Q: What does r²SCAN+rVV10 give for the (110) facet of Ag2HgSI2 (space group Cmc2_1, No. 36)?
A: The surface energy σ is 0.23 J m-2.

Q: What does DFT-r2SCAN give for the (111) facet of Ta4Nb4Ru (space group C2/m, No. 12)?
A: The surface energy σ is 2.79 J m-2.

Task: estimate the r²SCAN+rVV10 result for the (110) surface of pyrochlore Y2Ti2O7 (space group Fd-3m).
Answer: surface energy σ 1.53 J m-2

Task: estimate the DFT-r2SCAN result for the (111) surface of Ca2SnO4 (space group Pbam).
Answer: surface energy σ 1.13 J m-2

Task: estimate the DFT-r2SCAN result for the (010) facet of Ba3Al2Ge3 (space group Cmcm, No. 63).
Answer: surface energy σ 0.26 J m-2

Q: What does r²SCAN+D4 give for the (201) surface of TiSe3 (space group P21/m)?
A: The surface energy σ is 0.24 J m-2.

Q: What does DFT-r2SCAN give for the (11-22) surface of Zr5Pb3Sn (space group P63/mcm)?
A: The surface energy σ is 1.26 J m-2.

Task: estimate the DFT-r2SCAN result for the (0001) facet of Pd3Ag5 (space group R-3m, No. 166).
Answer: surface energy σ 1.15 J m-2

Q: What does r²SCAN+rVV10 give for the (010) surface of Ag2HgSnSeS3 (space group P1)?
A: The surface energy σ is 0.39 J m-2.

Task: estimate the r²SCAN+rVV10 result for the (100) surface of RhCd12As23 (space group P1) (remark: may be polar).
Answer: surface energy σ 0.70 J m-2

Task: estimate the DFT-r2SCAN result for the (041) facet of PtSi15C16 (space group Cm, No. 8) (remark: may be polar).
Answer: surface energy σ 2.36 J m-2

Q: What does DFT-r2SCAN give for the (321) surface of Cd8Al8Sb7AsTe8 (space group P1)?
A: The surface energy σ is 0.42 J m-2.